rock-salt PbSe (Fm-3m), N on Se's site, with the pure elements as reservoirs / HSE06 (remark: not checked against measurements) / formation energy with Fermi level in mid gap 3.70 eV / most stable charge with Fermi level in mid gap -1 e / formation energy with Fermi level at valence band top (charge -1) 4.06 eV
CH2CHCH2-precovered Ir(111) (2.9 CH2CHCH2 per nm²) with adsorbed N2H4, 1.03 nm² cell / optB88-vdW//rev-vdW-DF2 (remark: the same calculation in rev-vdW-DF2 missed its lab check on clean surfaces) / adsorption energy (negative if bound) -1.08 eV / change in adsorption energy from the clean surface (positive if weaker) 0.57 eV
alpha-Bi2Se3, bismuth-site boron (BBi), with the pure elements as reservoirs / HSE06 (remark: not checked against measurements) / formation energy with Fermi level in mid gap 1.43 eV / most stable charge with Fermi level in mid gap 0.00 e / formation energy with Fermi level at valence band top (charge 0) 1.43 eV
4H-SiC, scandium–chlorine complex (ScSi–ClC), 4H polytype, charge 0, on the C site with 4 Si at 1.89 Å and the Si site with 4 C at 1.88 to 1.89 Å, atom: Si with 3 C at 1.85 Å and 2 Si at 2.43 to 2.45 Å, 2.7 Å from the defect / r2SCAN ΔSCF (remark: such values missed their lab check; the frozen core may make Si's shifts 10 to 20% too large) / core-level Si 2p binding-energy shift (relative to the same site in the perfect crystal) -1.37 eV / core-level Si 2p binding-energy shift (relative to the mean over Si's sites in the perfect crystal) -1.36 eV / initial-state part of the Si 2p shift (relative to the same site in the perfect crystal) -0.80 eV / final-state (screening) part of the Si 2p shift (relative to the same site in the perfect crystal) -0.57 eV
monoclinic HfO2, zirconium–nitrogen complex (ZrHf–NO), charge +2, spin 1/2, on the O site with 3 Hf at a mean 2.08 Å, about C1 symmetry, nucleus: O with 1 N at 1.38 Å, 2 Hf at 2.26 to 2.28 Å and 1 Zr at 2.28 Å, 1.38 Å from the atom with the most spin / r2SCAN on HSE06 geometries (remark: in a test radical the isotropic part was over 25% off the all-electron value) / isotropic ¹⁷O hyperfine coupling a -24.2 MHz / axial ¹⁷O hyperfine coupling b (A∥ = a + 2b) -21.5 MHz
an antiparallel bilayer of GaSe-type GaTe in AbbA BaaB stacking, sites lettered from the bottom, anions in capitals / r2SCAN+rVV10 (remark: not checked against measurements) / valence band maximum relative to the vacuum above (at 0.12 of the way from Γ to K) -5.147 eV / share of the valence band maximum on layer 1 from the bottom 50 % / share of the valence band maximum on layer 2 from the bottom 50 % / conduction band minimum relative to the vacuum above (at M) -3.962 eV / share of the conduction band minimum on layer 1 from the bottom 50 % / share of the conduction band minimum on layer 2 from the bottom 50 %
MgCp2 adsorbed on amorphous SiO2 with 4.1 OH per nm², coverage 0.69 per nm², intact / ωB97M-V//r2SCAN+rVV10 (remark: the same calculation in r2SCAN+rVV10 missed its lab check; partly dissociated, with a bond stretched by over 18%; one small patch, and a learned potential made the glass; the surface is metastable, as it has a lower form) / adsorption energy (negative if bound) -1.12 eV
amorphous phase of In-Ga-Zn-O with 1:4:1 cation stoichiometry, O atom (bonded to 1 In and 2 Ga; 3.96 Å from the defect) at interstitial H (charge -1; as a hydroxyl; nearest metals Ga at 2.5 Å, Zn at 2.7 Å, In at 2.7 Å, Ga at 3.0 Å and In at 3.0 Å) / LAK on r2SCAN geometries (remark: such values missed their lab check; a learned potential made the glass; it may ionize in a larger cell; metals trap two of the electrons, and in HSE06 such forms are almost never as stable as charge +1; includes a lasting rearrangement of the glass) / quadrupole coupling C_Q of ¹⁷O 2.65 MHz
amorphous phase of In-Ga-Zn-O with 1:3:6 cation stoichiometry, O atom (bonded to 1 In and 2 Zn; 3.82 Å from the defect) at an O vacancy (charge 0; the missing O was bonded to 4 Zn; nearest metals Zn at 1.6 Å, Zn at 1.8 Å, Zn at 1.8 Å, Zn at 2.9 Å and Zn at 3.1 Å) / r2SCAN (remark: such values missed their lab check; a learned potential made the glass) / quadrupole coupling C_Q of ¹⁷O 5.17 MHz / field-gradient asymmetry η 0.16
a Ge dangling bond (backed by three O) near the interface of GeO2 on Ge(001), 3.7 Å into the amorphous GeO2 from interface 2, total charge 0, reaction: Ge-H + HCl → Ge-Cl + H2 / r2SCAN+rVV10 (remark: one path at one site in one model; an end point may not be fully relaxed; not checked against measurements) / reverse barrier 2.01 eV
Pd2Al3 (P-3m1), free-standing 0.42 nm thick (11-20) film, 2 atomic layers / PBEsol on rescaled r2SCAN geometries (remark: this method missed its lab check on elements' work functions) / work function 4.71 eV
bare (10-10) surface of GaN, ordered monolayer of the thiol C6H6S (R-SH → RS* + H*, R = phenyl, H* on a surface anion) / r2SCAN+rVV10 on rev-vdW-DF2 geometries (remark: this kind of calculation missed its lab check) / packing density with the lowest energy per molecule (out of 2.43, 3.04 and 4.06) 2.43 molecules/nm²
rhenium interstitial embedded in the layer of an unsupported 2H-WSe2 monolayer / r2SCAN+rVV10+SOC (remark: the same atoms are lower as another defect; its charges may be different centres; such values missed their lab check) / transition level above valence band (0/-1) 1.05 eV / transition level below conduction band (0/-1) 0.36 eV / transition level relative to the vacuum level (0/-1) -4.04 eV
amorphous In-Zn-O with In:Zn = 2:1, O atom (bonded to 1 In and 2 Zn; 3.68 Å from the defect) at interstitial H (charge -1; as a hydroxyl; nearest metals In at 2.4 Å, In at 2.5 Å, In at 2.6 Å, Zn at 2.6 Å and In at 2.9 Å) / HSE06 on r2SCAN geometries (remark: such values missed their lab check; a learned potential made the glass; the structure isn't a minimum in HSE06; it may ionize in a larger cell; metals trap two of the electrons, and in HSE06 such forms are almost never as stable as charge +1; includes a lasting rearrangement of the glass) / quadrupole coupling C_Q of ¹⁷O 5.89 MHz
CoSi2 (Fm-3m), silicon-site palladium (PdSi) / optB86b-vdW on r2SCAN geometries (remark: not checked against measurements) / solution energy (against bulk Pd and bulk Si) 1.20 eV
bare Mo(110), I atom (bonded to H, and to 2 Mo of the surface) of intact adsorbed HI, coverage 0.89 per nm² / r2SCAN ΔSCF on r2SCAN+rVV10 geometries (remark: not checked against measurements; at best metastable, as a reacted form is lower) / core-level I 3d5/2 binding-energy shift (relative to I bonded to H in gaseous HI, after adding the adsorbate-free surface's work function) -1.94 eV / initial-state part of the I 3d5/2 shift (relative to I bonded to H in gaseous HI, after adding the adsorbate-free surface's work function) 1.96 eV / final-state (screening) part of the I 3d5/2 shift (relative to I bonded to H in gaseous HI, after adding the adsorbate-free surface's work function) -3.90 eV
the reaction SiClF* → SiF* + Cl* on Mo/Si-terminated tetragonal MoSi2(110) / harmonic transition-state theory on optB88-vdW//rev-vdW-DF2 (remark: the same calculation in rev-vdW-DF2 missed its lab check on barriers) / log10 of the forward rate constant in s⁻¹ (200 °C) 11.4 / log10 of the forward rate constant in s⁻¹ (300 °C) 11.7 / log10 of the forward rate constant in s⁻¹ (400 °C) 11.9 / log10 of the backward rate constant in s⁻¹ (300 °C, per site at unit coverages) 9.2
Mg diffusion along the coincident-site Mo(110)/TiN(111) heterointerface (Ti-terminated TiN), matched at 14:13 surface cells, rotated by 0.8°, TiN strained by 0.2% and -2.7% / r2SCAN (remark: this method missed its lab check; an idealized interface) / migration barrier of the pair of substitutional Mg and a vacancy on Mo sites (along [-111]) 1.66 eV / migration barrier of the pair of substitutional Mg and a vacancy on Mo sites (along [1-12]) 1.66 eV / migration barrier of the Mg interstitial or interstitialcy (along [-111]) 0.71 eV / migration barrier of the Mg interstitial or interstitialcy (along [1-12]) 0.71 eV
zinc blende AlN with Li on 16.7% of the cation sites and Ta on 16.7% of the cation sites, stress-free, one quasi-random Al32Li8Ta8N48 cell / LDA (remark: not checked against measurements) / lattice constant a 4.438 Å
amorphous In-Ga-O with In:Ga = 1:2, Ga atom (neighbours O at 1.85, 1.93, 1.97 and 1.98 Å; nearest metal Ga at 2.68 Å; 2.09 Å from the defect) at an O vacancy holding one H (charge 0; as H on metal; the missing O was bonded to 4 Ga; nearest metals Ga at 1.7 Å, Ga at 2.0 Å, Ga at 2.1 Å, Ga at 2.1 Å and Ga at 3.3 Å) / LAK on r2SCAN geometries (remark: not checked against measurements; a learned potential made the glass; the isotropic part lacks core polarization; this form is never the stable one in HSE06) / isotropic ⁶⁹Ga hyperfine coupling 760 MHz / principal ⁶⁹Ga hyperfine value (smallest in size) 712 MHz / principal ⁶⁹Ga hyperfine value (middle in size) 714 MHz / principal ⁶⁹Ga hyperfine value (largest in size) 852 MHz
aqueous cleavage of the Si-O bond of Si(CH=CH2)(CH3)2-OSiH3 (a cluster model of a silylated oxide or low-k film) by H3PO4, 3 further explicit waters, etchant at 1 mol/L, direct path with no adduct / r2SCAN-D4/SMD//B3LYP-D4 (remark: this method missed its lab check; the change with temperature is unreliable) / log10 of the Eyring rate per bond in s⁻¹ (80 °C, 1 mol/L of etchant) -2.9 / log10 of the Eyring rate per bond in s⁻¹ (160 °C, 1 mol/L of etchant) -1.8
non-crystalline SnO2, one N2 molecule, at one cell's bottleneck, in a ring of 5 Sn and 5 O atoms, centred 1.64 Å from the nearest atom of the undisturbed glass, closest contact N to O 2.26 Å / r2SCAN on r2SCAN+rVV10 geometries (remark: not checked against measurements; a learned potential made the glass; bonds of the glass change; for the intact gas, which may also react with the glass) / barrier to permeation (highest point of the easiest path through the glass, relative to the free gas) 4.37 eV / barrier to diffusion (highest point of the easiest path through the glass, relative to the lowest site) 4.07 eV
non-crystalline SrTiO3, reaction Sr-O + H2 → Sr-H + H-O of one molecule with one Sr-O bond, at one 2.36 Å bond picked as typical, with the attacked Sr bonded to 8 O, and the leaving O to 1 Ti and 3 Sr at angles of 102°, 110° and 118° to the bond / r2SCAN on r2SCAN+rVV10 geometries (remark: the same calculation in r2SCAN+rVV10 missed its lab check on reaction energies; a learned potential made the glass; other bonds change too; the search is unsure in glasses with a metal; reducing the cations instead may be far more favourable; the attacked bond doesn't fully break) / reaction energy (from the free gas and the empty glass, negative if favourable) 1.58 eV
lone Hf adatom at an A-type step edge on the Hf(0001) surface / RPBE (remark: the same calculation in r2SCAN+rVV10 missed its lab check on metal adatoms; the slab's magnetism may be an artefact) / adsorption energy at the step's foot, from the free atom (negative if bound) -5.381 eV
SiO2 etching in water (cluster Si(OSiH3)3-OSiH3, Si-O bond broken by 2 HF), 3 further explicit waters, etchant at 1 mol/L, its parts already together, associative path / ωB97M-V/SMD//B3LYP-D4 (remark: this method missed its lab check) / Gibbs energy barrier at 25 °C (largest rise from the reactants or any minimum reached first) 66.1 kJ/mol / log10 of the Eyring rate per bond in s⁻¹ (25 °C, 1 mol/L of preassociated etchant) 1.2
V2AlC (P6_3/mmc), MAX-phase structure, in shear on (10-10) along [-12-10], other stresses relaxed / r2SCAN / stiffness of the softest long-wavelength acoustic wave (at 24.5% shear strain) 4.3 GPa
otherwise clean, 2×1-reconstructed silicon(001), reaction Br* + H* → HBr(g) (recombinative desorption) at facing atoms of two dimer rows (Si-Br and Ge-H), 2.36 nm² cell / r2SCAN+rVV10 (remark: a state with two lone dangling bonds may have a lower, spin-polarized form; its k-points omit Γ, so the gap may be too wide) / highest occupied level of the slab (after the step, with any gaseous product gone, relative to vacuum) -5.34 eV / lowest unoccupied level of the slab (after the step, with any gaseous product gone, relative to vacuum) -4.75 eV
the reaction SiH2Br2* → SiHBr2* + H* on Si-terminated HfSi(210) (axes b < c < a) / harmonic transition-state theory on rev-vdW-DF2 (remark: this method missed its lab check on barriers; it probably has a faster way to split) / log10 of the forward rate constant in s⁻¹ (200 °C) 9.0 / log10 of the forward rate constant in s⁻¹ (300 °C) 9.7 / log10 of the forward rate constant in s⁻¹ (400 °C) 10.2 / log10 of the backward rate constant in s⁻¹ (300 °C, per site at unit coverages) 7.9 / log10 of the reaction probability per collision from the gas (300 °C) 0.0
β-Ga2O3 (C2/m), Be on Ga's site next to Ge on Ga's site, charge 0, on the Ga site with 4 O at 1.84 to 1.87 Å / r2SCAN / Bader charge of O (one atom 0.9 Å from the defect's centre) -1.36 e / Bader charge of O (one atom 2.2 Å from the defect's centre) -1.42 e / Bader charge of O (one atom 2.3 Å from the defect's centre) -1.40 e / Bader charge of O (mean over 2 atoms 2.4 Å from the defect's centre) -1.30 e / Bader charge of Ga (one atom 2.9 Å from the defect's centre) 1.99 e / Bader charge of O (one atom 3.0 Å from the defect's centre) -1.40 e
Re on Ta's site in amorphous Ru37Ta37N26, mean over sites / RPBE on r2SCAN geometries (remark: not checked against measurements; a learned potential made the glass; only 1 site gave a value; sites were chosen for an easy hop of the host's atom) / binding energy to a neighbouring Ta vacancy (positive if they attract) -0.07 eV / activation energy of the vacancy hop relative to Ta's own (barrier difference less binding) -0.01 eV
ZnTe, zinc-site lead (PbZn) / G₀W₀@r2SCAN + r2SCAN+rVV10 relaxation energies (remark: spin-orbit coupling matters here, and is left out; not converged with the cell's size; not checked against measurements) / transition level above valence band (+1/0) 0.77 eV
bare Ta(110), surface Ta atom (bonded to 10 Ta, and to 2 Si of the adsorbate; level with the adsorbate-free surface's top heavy atom) beside the adsorbed product of the step Si2H6 → SiH3* + SiH3*, coverage 0.81 per nm² / PBEsol ΔSCF on r2SCAN+rVV10 geometries (remark: its lab check passed, but had no case like this; the product may have lower forms) / core-level Ta 4f7/2 binding energy (from the Fermi level, calibrated to one measured line) 21.61 eV / core-level Ta 4f7/2 binding-energy shift (relative to the substrate's own line) 0.05 eV